First-principles data

Task: estimate the r2SCAN+rVV10 result for Ni<sub>2</sub>Rh<sub>2</sub>Ir [C2/m].
Answer: ρ 13.71 g cm⁻³, energy relative to competing phases 42 meV per atom, cohesive energy 5.79 eV per atom and DOS at E<sub>F</sub> 1.22 per eV per atom

Q: What does r2SCAN give for GaCrSe<sub>2</sub> [R-3m]?
A: The ρ is 5.63 g cm⁻³, the energy relative to competing phases is 160 meV per atom, the cohesive energy is 3.41 eV per atom and the DOS at E<sub>F</sub> is 0.31 per eV per atom.

Task: estimate the PBEsol result for Rb21Ge5O4 [I-4].
Answer: ρ 2.17 g cm⁻³ and DOS at E<sub>F</sub> 0.49 per eV per atom

Q: What does r2SCAN give for Ni<sub>3</sub>Ge<sub>2</sub> [Pmmn]?
A: The ρ is 8.57 g cm⁻³, the energy relative to competing phases is 25 meV per atom, the cohesive energy is 4.59 eV per atom and the DOS at E<sub>F</sub> is 0.43 per eV per atom.